{"compound": "TlPa₃O₈", "space_group": "P3̄m1, trigonal", "method": "DFT-HSE06", "calculated direct band gap [eV]": 2.82}
{"compound": "Cs₇NaPt₄Br₈Cl₁₆", "space_group": "Cmm2, orthorhombic", "method": "HSEsol", "cell volume per atom [Å³/atom]": 30.7}
{"compound": "ZrNi", "space_group": "Pnma, orthorhombic", "method": "DFT-r2SCAN", "calculated E_gap [eV]": 0.00, "experiment": "ZrNi (CrB type, Cmcm): band gap 0 eV (a metal, no gap)"}
{"compound": "Na₂AsSe₂S", "space_group": "C2/m, monoclinic", "method": "DFT-HSE06", "calculated direct band gap [eV]": 2.47}
{"compound": "BaLaS2", "space_group": "R-3m", "system": "(10-14) surface", "method": "DFT-r2SCAN", "surface energy γ [J m⁻²]": 0.52}
{"compound": "KSc₂Zr₂C₃F₂", "space_group": "R3̄m, rhombohedral", "method": "r²SCAN+rVV10", "magnetic moment [Bohr magnetons per atom]": 0.00}
{"compound": "Ba₃BeO₄", "space_group": "R3̄c, rhombohedral", "method": "r²SCAN+rVV10", "bulk elastic modulus [GPa]": 80}
{"compound": "FeB-type TiB(211) surface", "method": "DFT-r2SCAN", "surface energy γ [J m⁻²]": 3.01}
{"compound": "ScIrO₄(210) surface", "space_group": "P2₁/c, monoclinic", "method": "DFT-r2SCAN", "surface energy γ [J m⁻²]": 1.44}
{"compound": "Ac₃InO", "space_group": "Pm3̄m, cubic", "method": "revTPSS", "cell volume per atom [Å³/atom]": 29.0}
{"compound": "KBaScPoO₆", "space_group": "R3̄m, rhombohedral", "method": "DFT-r2SCAN", "ρ [g cm⁻³]": 5.72, "energy above the convex hull of competing phases [meV/atom]": 60, "crystal binding energy relative to isolated atoms [eV/atom]": 4.84}
{"compound": "Ba8Hf6O19", "space_group": "P4/nmm", "method": "DFT-r2SCAN", "elongation ratio of the Wulff shape": 1, "flatness of the equilibrium crystal habit": 3.98, "proportion of the equilibrium particle surface occupied by the dominant facet type [%]": 67, "weighted surface energy γ̄ (Wulff shape) [J m⁻²]": 0.53, "ΔE_f (5 nm particle) [eV/atom]": -3.383, "particle sphericity from the Wulff construction": 0.64}